Calculated properties

Compound & Space group & Case & Theory & Remark & Result \\
\hline
orthorhombic Ba3Sn5 & No. 63 & - & HSE06 & - & theoretical gap between the highest occupied and lowest unoccupied levels 0.000 eV \\
monoclinic ordered GaP0.625Sb0.375 & No. 6 & - & HSE06 & - & theoretical largest energy gap near the Fermi level 0.561 eV; theoretical gap between the highest occupied and lowest unoccupied levels 0.561 eV \\
Ta6NbMo & Cmmm & neutral Nb-on-Mo antisite, 32-atom cell, from the pure elements & PBEsol & - & defect formation enthalpy ΔHf 0.26 eV \\
tetragonal Pd3Au4Bi & No. 139 & - & SOGGA & - & density of states within about 0.4 eV of the Fermi energy 0.521 states/eV per atom \\
tetragonal Fe4Pd5 & No. 139 & (110) facet, thickness t = 11.3 Å & GAM & doubtful: it includes the strain energy of another functional's geometry & surface energy γ 1.84 J m-2 \\
B2 ruthenium aluminide & No. 221 & Co on the Ru site, 1-in-16 replacement & HSE06 & - & density of states within about 0.4 eV of the Fermi energy 0.532 states/eV per atom \\
Sr2Ir3CuGa4 & P-4m2 & - & PBEsol & - & density of states within about 0.4 eV of the Fermi energy 0.454 states/eV per atom \\
monoclinic ordered Cs0.5Rb0.5NaZnS2 & No. 5 & - & SOGGA & - & E_f -0.99 eV atom⁻¹ \\
Sc4TiSb5 & - & (001)-oriented slab, slab thickness ca. 14 Å, Miller indices {100} in the underlying cubic lattice, Y substitution at the outermost Sc positions & PBEsol & - & mean nearest-neighbour (NN) spacing 2.839 Å; vertical distance between the top and bottom atoms 12.04 Å; substituent–host NN distance in the slab 2.894 Å \\
hexagonal Sc3RhPd2Ga3 & No. 189 & - & BEEF-vdW & - & density of states within about 0.2 eV of the Fermi energy 0.679 states/eV per atom \\
cubic CaYAuSn & No. 216 & (110) facet, thickness t = 5.2 Å & LDA & - & electron affinity (EA) 3.33 eV \\
rhombohedral Ti4TaV3C4 & No. 160 & Zr on the Ti site (site 2 of 2), 1-in-8 replacement & OFR2 & doubtful: it includes the strain energy of another functional's geometry & energy of substitution 0.35 eV \\